{"compound": "PdNiGa", "space_group": "P4/nmm", "system": "Ag substituting for Pd, 1 in 8", "method": "GGA-PBEsol", "density of states within about 0.4 eV of the Fermi energy [states/eV per atom]": 0.628}
{"compound": "CaIrB", "space_group": "C2/m", "method": "GGA-PBEsol", "density of states within about 0.4 eV of the Fermi energy [states/eV per atom]": 0.291}
{"compound": "Ni4AuIn", "space_group": "F-43m", "system": "neutral nickel on the indium site, 24-atom cell", "method": "optB88-vdW", "remark": "not the ground state; doubtful", "density of states within about 0.4 eV of the Fermi energy [states/eV per atom]": 1.238}
{"compound": "LaMgPd2Hg", "space_group": "F222", "method": "GGA-PBEsol", "density of states within about 0.4 eV of the Fermi energy [states/eV per atom]": 0.524}
{"compound": "Zr2Ti2CrN5", "space_group": "I4/mmm", "method": "HSE", "density of states within about 0.4 eV of the Fermi energy [states/eV per atom]": 0.294, "spin polarisation in the vicinity of the Fermi level [%]": 7.37, "maximum local spin moment [Bohr magnetons]": 2.939}
{"compound": "ordered YIn0.75Ga0.25Al2", "space_group": "I4/mmm", "method": "GGA-PBEsol", "density of states within about 0.4 eV of the Fermi energy [states/eV per atom]": 0.354, "G_VRH [GPa]": 53.27, "E_VRH [GPa]": 128.9, "highest Gamma-point phonon wavenumber of the calculated cell [cm⁻¹]": 281.4, "enthalpy of mixing ΔH_mix from the P4/mmm end members YGaAl2 and YInAl2 [meV/atom]": 3.436, "Poisson's ratio ν_H in the Hill approximation": 0.210}
{"compound": "Ti2V5W5", "space_group": "P3m1", "method": "HSE", "density of states within about 0.4 eV of the Fermi energy [states/eV per atom]": 0.924}
{"compound": "Ba3Ta4O12", "space_group": "Im-3m", "system": "bismuth incorporated on the tantalum sublattice, 1 in 8", "method": "r2SCAN+SOC", "density of states within about 0.4 eV of the Fermi energy [states/eV per atom]": 0.097}
{"compound": "Mg6ZnIn2", "space_group": "P-62m", "method": "vdW-DF2", "density of states within about 0.4 eV of the Fermi energy [states/eV per atom]": 0.396}
{"compound": "Ba5LaO6", "space_group": "C2/m", "method": "HSE", "density of states within about 0.4 eV of the Fermi energy [states/eV per atom]": 0.175}
{"compound": "Ca3Ni7Si2", "space_group": "R-3m", "method": "r2SCAN-L", "density of states within about 0.4 eV of the Fermi energy [states/eV per atom]": 0.560}
{"compound": "Ag6ZnGa", "space_group": "P4/mmm", "system": "cadmium incorporated on the gallium sublattice, 1 in 4", "method": "HSE12", "density of states within about 0.4 eV of the Fermi energy [states/eV per atom]": 0.242}
{"compound": "Y2Pt2Pd4B", "space_group": "I4/mmm", "method": "rev-vdW-DF2", "density of states within about 0.4 eV of the Fermi energy [states/eV per atom]": 0.366}
{"compound": "YCr2O6", "space_group": "P-31m", "system": "titanium incorporated on the chromium sublattice, 1 in 6", "method": "r²SCAN", "density of states within about 0.4 eV of the Fermi energy [states/eV per atom]": 0.334, "spin polarisation in the vicinity of the Fermi level [%]": 100, "net spin magnetization integrated over the cell [Bohr magnetons]": 7, "maximum local spin moment [Bohr magnetons]": 1.519}
{"compound": "Y2FeC4", "space_group": "Ibam", "system": "neutral missing carbon atom (6-fold site), 28-atom cell", "method": "r²SCAN", "density of states within about 0.4 eV of the Fermi energy [states/eV per atom]": 0.326}
{"compound": "Ti3VCN3", "space_group": "R3m", "system": "boron incorporated on the nitrogen sublattice (site 2 of 3), 1 in 12", "method": "HSE03", "density of states within about 0.4 eV of the Fermi energy [states/eV per atom]": 0.343}
{"compound": "ordered Zr0.5Ti0.5Se1.5Te0.5", "space_group": "P3m1", "system": "neutral missing tellurium atom, 54-atom cell", "method": "r2SCAN+D3(BJ)", "density of states within about 0.4 eV of the Fermi energy [states/eV per atom]": 0.374}
{"compound": "Zr3W3Al2C4", "space_group": "P3m1", "system": "niobium incorporated on the zirconium sublattice (site 2 of 3), 1 in 12", "method": "r²SCAN", "density of states within about 0.4 eV of the Fermi energy [states/eV per atom]": 0.395}
{"compound": "MgYNi4", "space_group": "F-43m", "system": "neutral Mg vacancy, 24-atom cell", "method": "r2SCAN+rVV10", "density of states within about 0.4 eV of the Fermi energy [states/eV per atom]": 0.827}
{"compound": "Mo4BSi", "space_group": "P4/mcc", "method": "optB88-vdW", "density of states within about 0.4 eV of the Fermi energy [states/eV per atom]": 0.713}
{"compound": "Sc7Te", "space_group": "Cmcm", "system": "chlorine incorporated on the tellurium sublattice, 1 in 4", "method": "r²SCAN", "density of states within about 0.4 eV of the Fermi energy [states/eV per atom]": 1.183}
{"compound": "VRuCoSi3", "space_group": "R3m", "system": "neutral Ru vacancy, 24-atom cell", "method": "GGA-PBEsol", "density of states within about 0.4 eV of the Fermi energy [states/eV per atom]": 0.555}
{"compound": "ordered Cs0.5K0.5InPb", "space_group": "P4mm", "system": "calcium incorporated on the potassium sublattice, 1 in 4", "method": "GGA-PBEsol", "remark": "doubtful", "density of states within about 0.4 eV of the Fermi energy [states/eV per atom]": 0.228}
{"compound": "Ti6PdIn", "space_group": "Pm-3", "system": "neutral titanium on the palladium site, 32-atom cell", "method": "HSE", "density of states within about 0.4 eV of the Fermi energy [states/eV per atom]": 0.879}
{"compound": "Zr4PtCu", "space_group": "P4/mmm", "method": "rVV10", "density of states within about 0.4 eV of the Fermi energy [states/eV per atom]": 0.730}
{"compound": "MgScAu", "space_group": "P-62m", "system": "silver incorporated on the gold sublattice (next to 3 Mg and 6 Sc), 1 in 9", "method": "HISS", "density of states within about 0.4 eV of the Fermi energy [states/eV per atom]": 0.625}
{"compound": "TiAuAl2", "space_group": "P4/mmm", "method": "HSE", "density of states within about 0.4 eV of the Fermi energy [states/eV per atom]": 0.367, "G_VRH [GPa]": 73.10, "E_VRH [GPa]": 186.0, "elastic modulus C11 [GPa]": 226.2, "elastic modulus C12 [GPa]": 102.4, "elastic modulus C13 [GPa]": 88.94}
{"compound": "Pd2AuAgSn4", "space_group": "P-3m1", "system": "neutral Au vacancy, 32-atom cell", "method": "HSEsol", "density of states within about 0.4 eV of the Fermi energy [states/eV per atom]": 0.359}
{"compound": "CuO", "space_group": "P42/mmc", "method": "r2SCAN+D3(BJ)", "remark": "doubtful: a missing or small moment may come from starting with too little spin, or none", "density of states within about 0.4 eV of the Fermi energy [states/eV per atom]": 0.566}
{"compound": "PtPd2Al", "space_group": "Fmmm", "system": "neutral Pt-on-Al antisite, 32-atom cell", "method": "HSE", "density of states within about 0.4 eV of the Fermi energy [states/eV per atom]": 0.496}
{"compound": "CrCoAl5", "space_group": "P4/mmm", "method": "r²SCAN", "density of states within about 0.4 eV of the Fermi energy [states/eV per atom]": 0.373, "spin polarisation in the vicinity of the Fermi level [%]": 3.75, "maximum local spin moment [Bohr magnetons]": 2.916}
{"compound": "Ga3BiSb2Se6Te3", "space_group": "P31m", "method": "DFT-LDA", "density of states within about 0.4 eV of the Fermi energy [states/eV per atom]": 0.165}